Computed values

| formula | space group | functional | volume [Å³/atom] |
|---|---|---|---|
| NiSbTe | P213 | DFT-r2SCAN | 21.3 |